DFT results

At the r2SCAN level, YBiF6(100) (space group Fm-3m) (F-terminated, with YBiF4 beneath) shows a computed surface bandgap Eg of 5.35 eV.